Simulation summary

* Pd3 Ru1 (space group P6_3/mmc), neutral interstitial B atom (B_i), 24-atom cell: revTPSS density of electronic states g(E) within roughly 0.4 eV on either side of the Fermi level 1.263 states/eV per atom, spin polarization ratio near the Fermi energy -2.50 %, M_tot per cell 9.685 μ_B, maximum local spin moment 1.212 μ_B
* Ga1 Ge3 Ta12 (space group Fm-3): LDA (remark: doubtful) density of electronic states g(E) within roughly 0.4 eV on either side of the Fermi level 1.006 states/eV per atom
* Pb1 Ti3 (space group P6_3/mmc), Mg substitutional on Pb (Mg_Pb), under +1.2% of biaxial strain in the (0001) plane, 25% Mg: PBE density of electronic states g(E) within roughly 0.4 eV on either side of the Fermi level 1.242 states/eV per atom
* Si3 W2 Zr3 (space group P6_3/mcm): PBEsol density of electronic states g(E) within roughly 0.4 eV on either side of the Fermi level 0.537 states/eV per atom
* Ca2CuAl7 (space group P4mm), neutral Ca vacancy (next to 16 Al), 40-atom cell: PBE+D4 density of electronic states g(E) within roughly 0.4 eV on either side of the Fermi level 0.306 states/eV per atom
* C1 Hf2 N1 (space group R-3m), neutral N antisite on the C site (N_C), 28-atom cell: TPSS density of electronic states g(E) within roughly 0.4 eV on either side of the Fermi level 0.232 states/eV per atom
* C1 Si2 (space group Cm): PBEsol density of electronic states g(E) within roughly 0.4 eV on either side of the Fermi level 0.100 states/eV per atom
* NiCuAl2 (space group P2/m), Zn substituting for Al (next to 6 Al, 2 Cu and 4 Ni), 1 in 16: PBE density of electronic states g(E) within roughly 0.4 eV on either side of the Fermi level 0.366 states/eV per atom